Calculated properties

| formula | case | theory | remark | result |
|---|---|---|---|---|
| Bi impurity at the Sigma 3 (111) symmetric tilt boundary about [1-10] in bcc Mo | A = 0.69 nm² per solute | RPBE | only its sign in r2SCAN was checked against measurements | ΔW_sep per solute atom (Rice-Wang), as-cleaved solute site, negative for embrittlement -2.60 eV |
| zinc solute at the Σ5 (210)[001] coincidence-site-lattice symmetric tilt boundary in bcc tungsten | A = 0.90 nm² per solute | DFT-PBEsol | only its sign in r2SCAN was checked against measurements; the fracture surfaces are metastable | free-surface minus interface segregation energy per solute atom (Rice-Wang, negative = embrittling), with the most stable site on either fracture surface -1.33 eV |
| Nb_Al at the Σ3 (111)[1-10] STGB in CsCl-type RhAl | A = 0.61 nm² per solute | DFT-r2SCAN | not checked against measurements; the fracture surfaces are metastable | free-surface minus interface segregation energy per solute atom (Rice-Wang, negative = embrittling), with the most stable site on either fracture surface -1.16 eV; areal change in separation energy caused by the solute, for the most favorable site on either fracture surface -0.30 J m⁻²; ΔE_seg,surf vs substitutional site in bulk RhAl, most stable site on either fracture surface, negative if bound -1.57 eV |
| interfacial Sc in the Cu(111)/bcc-Ta(110) coincidence-lattice supercell | A = 0.78 nm² per solute, coincidence lattice of 14:10 surface meshes, azimuthal rotation 10.2°, Ta strained by 3.1% and -2.7% | DFT-r2SCAN | this method missed its lab check; an idealized interface, with no sites tried inside the Ta; the conductor would break within itself first | free-surface minus interface segregation energy per solute atom (Rice-Wang, negative = embrittling), with the solute on the Cu fracture surface -0.23 eV; solute-induced change in work of separation, with the solute on the Cu side after fracture -0.05 J m⁻² |
| substitutional Ta on the Ti site at the coherent C54 TiSi2(001)/O-terminated α-quartz SiO2(0001) interface | area per solute 0.59 nm², commensurate at 1:1 surface cells, twist angle of 0.1°, in-plane strains of -2.9% and -3.4% in SiO2, lattice axes labelled a < b < c | DFT-r2SCAN | this method missed its lab check; an idealized interface, with no sites tried inside the SiO2; the host has moments that may be an artifact; the conductor would break within itself first; the fracture surfaces are metastable; the bare oxygen-rich face may have a lower form | free-surface minus interface segregation energy per solute atom (Rice-Wang, negative = embrittling), with the solute on the TiSi2 fracture surface -0.03 eV; ΔW_sep (solute on the TiSi2 fracture surface) -0.01 J m⁻² |
| Sn at the coincidence interface of Cu(111) with two sheets of 2H-MoS2 | one solute atom per 1.04 nm², matched at 19:12 surface cells, rotated by 6.6°, MoS2 strained by -0.2% and -0.2% | rev-vdW-DF2 | the same calculation in r2SCAN missed its lab check; an idealized interface, with no sites tried inside the MoS2 | free-surface minus interface segregation energy per solute atom (Rice-Wang, negative = embrittling), with the solute on the Cu fracture surface -1.31 eV |
| Co replacing Ru at the coincidence heterointerface of RuAl(110) and the N-terminated (111) face of TiN | solute coverage 1 atom per 1.64 nm², 13:21 coincidence cell, 11.3° rotation, TiN strained 1.7% and -1.2% | DFT-PBEsol | the same calculation in r2SCAN missed its lab check; an idealized interface, with no sites tried inside the TiN | free-surface minus interface segregation energy per solute atom (Rice-Wang, negative = embrittling), with the solute on the RuAl fracture surface 0.56 eV |
| Ti substituting for Al at the coincidence interface of Al-terminated θ-CuAl2(001) with Ti(0001) | A = 1.08 nm² per solute, coincidence lattice of 3:15 surface meshes, azimuthal rotation 15°, Ti strained by 0.1% and -3.6% | DFT-PBEsol | the same calculation in r2SCAN missed its lab check; an idealized interface, with no sites tried inside the Ti; the partner has distorted; the interface was relaxed in a higher electronic state; the conductor would break within itself first; the fracture surfaces are metastable | free-surface minus interface segregation energy per solute atom (Rice-Wang, negative = embrittling), with the solute on the CuAl2 fracture surface 0.28 eV |
| Mn-for-Co substitution at the Σ9 (221)[1-10] symmetric tilt grain boundary in CaF2-structured CoSi2 | A = 1.27 nm² per solute | RPBE | not checked against measurements; a lower, rearranged form isn't counted; the fracture surfaces are metastable | ΔW_sep per solute atom (Rice-Wang), as-cleaved solute site, negative for embrittlement 0.30 eV |
| Al on the Mo site at the coincidence interface between tetragonal MoSi2(110) and N-terminated TiN(111) | solute coverage 1 atom per 0.71 nm², 4:9 coincidence cell, 0.1° rotation, TiN strained 0.9% and 0.6% | DFT-PBEsol | the same calculation in r2SCAN missed its lab check; an idealized interface, with no sites tried inside the TiN; a lower, rearranged form isn't counted; the fracture surfaces are metastable | free-surface minus interface segregation energy per solute atom (Rice-Wang, negative = embrittling), with the solute on the MoSi2 fracture surface -1.48 eV |
| Bi-doped Σ13 (320)[001] symmetric tilt grain boundary in fcc Cu | A = 0.69 nm² per solute | DFT-PBEsol | only its sign in r2SCAN was checked against measurements | free-surface minus interface segregation energy per solute atom (Rice-Wang, negative = embrittling), with the most stable site on either fracture surface -1.63 eV |
| Cu-substituted Mo site at the tetragonal MoSi2(110)–β-Si3N4(0001) coincidence-lattice interface | solute coverage 1 atom per 0.53 nm², 3:1 coincidence cell, 29.9° rotation, Si3N4 strained 3.1% and 2.8% | DFT-PBEsol | the same calculation in r2SCAN missed its lab check; an idealized interface, with no sites tried inside the Si3N4; the fracture surfaces are metastable; includes a transfer of charge that parted faces wouldn't have | free-surface minus interface segregation energy per solute atom (Rice-Wang, negative = embrittling), with the solute on the Si3N4 fracture surface 1.97 eV |
| Mg at the coincidence-site interface formed by Ru(0001) and 3C-SiC(111) with Si termination | solute coverage 1 atom per 0.76 nm², 4:3 coincidence cell, 30° rotation, SiC strained 1.4% and 1.4% | RPBE | the same calculation in r2SCAN missed its lab check; an idealized interface, with no sites tried inside the SiC; includes a transfer of charge that parted faces wouldn't have | free-surface minus interface segregation energy per solute atom (Rice-Wang, negative = embrittling), with the solute on the SiC fracture surface -0.81 eV |
| Cl solute at the (11-23)[1-100] symmetrical tilt grain boundary in hcp Ru | A = 0.83 nm² per solute | DFT-PBEsol | only its sign in r2SCAN was checked against measurements | free-surface minus interface segregation energy per solute atom (Rice-Wang, negative = embrittling), with the most stable site on either fracture surface -4.25 eV |
| interstitial H at the coincidence interface of C54 TiSi2(001) with Si-terminated 3C-SiC(111) | one solute atom per 0.59 nm², matched at 3:7 surface cells, rotated by 10.7°, SiC strained by 1.6% and 1%, with a the shortest axis and c the longest | DFT-PBEsol | the same calculation in r2SCAN missed its lab check; an idealized interface, with no sites tried inside the SiC | free-surface minus interface segregation energy per solute atom (Rice-Wang, negative = embrittling), with the solute on the TiSi2 fracture surface -0.68 eV |
| substitutional W on Al sites at the RuAl(110)/O-terminated α-quartz SiO2(0001) coincidence interface | solute coverage 1 atom per 1.26 nm², 10:6 coincidence cell, 0° rotation, SiO2 strained 1.1% and -1% | DFT-PBEsol | the same calculation in r2SCAN missed its lab check; an idealized interface, with no sites tried inside the SiO2; the partner has distorted; the interface was relaxed in a higher electronic state; the conductor would break within itself first; the fracture surfaces are metastable; the bare oxygen-rich face may have a lower form | free-surface minus interface segregation energy per solute atom (Rice-Wang, negative = embrittling), with the solute on the RuAl fracture surface 0.02 eV |
| boron at the coincidence-lattice interface of molybdenum (110) with the (0001) face of β-phase Si3N4 | solute coverage 1 atom per 1.05 nm², 15:2 coincidence cell, 19.5° rotation, Si3N4 strained 3.6% and 1.5% | DFT-PBEsol | the same calculation in r2SCAN missed its lab check; an idealized interface, with no sites tried inside the Si3N4; the fracture surfaces are metastable; the parted face has a broken bond, near which the guest sits; includes a transfer of charge that parted faces wouldn't have | free-surface minus interface segregation energy per solute atom (Rice-Wang, negative = embrittling), with the solute on the Si3N4 fracture surface -1.44 eV |
| Hf in the Σ5 (001) twist grain boundary of FCC Rh | A = 0.72 nm² per solute | DFT-PBEsol | only its sign in r2SCAN was checked against measurements | ΔW_sep per solute atom (Rice-Wang), as-cleaved solute site, negative for embrittlement 0.26 eV |
| C interstitial at the Al-terminated θ-CuAl2(001)–Ta-terminated WC-type TaN(0001) coincidence interphase boundary | solute coverage 1 atom per 1.08 nm², 3:15 coincidence cell, 15° rotation, TaN strained 0.1% and -3.7% | DFT-PBEsol | the same calculation in r2SCAN missed its lab check; an idealized interface, with no sites tried inside the TaN; the fracture surfaces are metastable; may depend strongly on the coverage; the conductor would break within itself first | free-surface minus interface segregation energy per solute atom (Rice-Wang, negative = embrittling), with the solute on the CuAl2 fracture surface -0.25 eV |
| Ta at the coincidence interface of Ru(0001) with N-terminated WC-type TaN(0001) | one solute atom per 1.01 nm², matched at 16:13 surface cells, rotated by 13.9°, TaN strained by 2.2% and 2.2% | RPBE | the same calculation in r2SCAN missed its lab check; an idealized interface, with no sites tried inside the TaN; the fracture surfaces are metastable | free-surface minus interface segregation energy per solute atom (Rice-Wang, negative = embrittling), with the solute on the TaN fracture surface 0.56 eV |
| Au at the Mo(110)/bcc Ta(110) coincidence interface | A = 0.63 nm² per solute, coincidence lattice of 9:8 surface meshes, azimuthal rotation 19.5°, Ta strained by 1.1% and 1.1% | DFT-r2SCAN | this method missed its lab check; an idealized interface, with no sites tried inside the Ta; an atom of the conductor has entered the other material | free-surface minus interface segregation energy per solute atom (Rice-Wang, negative = embrittling), with the solute on the Ta fracture surface -2.46 eV; solute-induced change in work of separation, with the solute on the Ta side after fracture -0.62 J m⁻² |
| aluminum at the coincidence-lattice interface of rhodium (111) with the (0001) face of β-phase Si3N4 | solute coverage 1 atom per 1.56 nm², 25:3 coincidence cell, 30° rotation, Si3N4 strained 2% and 2% | RPBE | the same calculation in r2SCAN missed its lab check; an idealized interface, with no sites tried inside the Si3N4; the fracture surfaces are metastable; includes a transfer of charge that parted faces wouldn't have | free-surface minus interface segregation energy per solute atom (Rice-Wang, negative = embrittling), with the solute on the Si3N4 fracture surface 1.16 eV |
| Mg substituting for Al at the coincidence interface of Al-terminated θ-CuAl2(001) with TiN(001) | solute coverage 1 atom per 0.72 nm², 1:4 coincidence cell, 0° rotation, TiN strained 0.3% and 0.3% | DFT-r2SCAN | this method missed its lab check; an idealized interface, with no sites tried inside the TiN | free-surface minus interface segregation energy per solute atom (Rice-Wang, negative = embrittling), with the solute on the CuAl2 fracture surface -0.32 eV; ΔW_sep (solute on the CuAl2 fracture surface) -0.07 J m⁻² |
| Ag at the coincidence-lattice interface between Rh(111) and Si-terminated 3C-SiC(111) | solute coverage 1 atom per 0.75 nm², 4:3 coincidence cell, 30° rotation, SiC strained 0.7% and 0.7% | RPBE | the same calculation in r2SCAN missed its lab check; an idealized interface, with no sites tried inside the SiC; the conductor would break within itself first | free-surface minus interface segregation energy per solute atom (Rice-Wang, negative = embrittling), with the solute on the Rh fracture surface -0.70 eV |